We ran r²SCAN+rVV10 on a free-standing (100) film of 6 cation layers cut from polar orthorhombic (Pca21) HfO2 (polar axis c, at -1.5% biaxial strain, bare) (remark: not checked against measurements) and found that its ECoN in cation layer 1 from the surface (mean of both sides) is 4.9, its ECoN in cation layer 2 from the surface (mean of both sides) is 6.3 and its ECoN in cation layer 3 from the surface (mean of both sides) is 6.6. When a Pca2_1 ZrO2 (110) slab in vacuum (8 cation layers) (polar c direction, relaxed lateral lattice parameters, as-cut area basis, both faces bare) is calculated with r²SCAN+rVV10 (remark: not checked against measurements), the ECoN in cation layer 1 from the surface (mean of both sides) is 5.2, the ECoN in cation layer 2 from the surface (mean of both sides) is 6.6, the ECoN in cation layer 3 from the surface (mean of both sides) is 6.8 and the ECoN in cation layer 4 from the surface (mean of both sides) is 6.8. When a free-standing (110) film of 4 cation layers cut from tetragonal (P42/nmc) Hf0.5Zr0.5O2 (indexed on a 3.6 × 3.6 × 5.2 Å cell, Hf and Zr in alternate planes, with 2 H2O taken up on each face per 26 Å² cell) is calculated with r²SCAN+rVV10 (remark: not checked against measurements), the ECoN in cation layer 1 from the surface (mean of both sides) is 7.6 and the ECoN in cation layer 2 from the surface (mean of both sides) is 6.4.